First-principles data

We ran transition-state theory on r2SCAN+rVV10 on the reaction O-H* + RuCpEt(CO)2 → O-RuEt(CO)2* + CpH (RuCpEt(CO)2 = dicarbonyl(cyclopentadienyl)(ethyl)ruthenium) at a full inhibitor layer of (dimethylamino)trimethylsilane (bound by SiMe3(NMe2) + H* → SiC3H9* + C2H7N; 2.8 per nm²) on a-SiO2 (4.1 OH/nm²) (in-plane cell area 1.45 nm², pressure of the gas 10 Pa) (remark: not checked against measurements; a higher saddle may lie on the way; an unconfirmed saddle; one patch of a glass that a learned potential made; the separated products may be too high; the slab has a lower form; with estimated vibrations) and found that its log10(r_net / s⁻¹) per site at 150 °C, competing reactions neglected is -32.6, its log10(r_net / s⁻¹) per site at 250 °C, competing reactions neglected is -26.8 and its log10(r_net / s⁻¹) per site at 350 °C, competing reactions neglected is -22.8.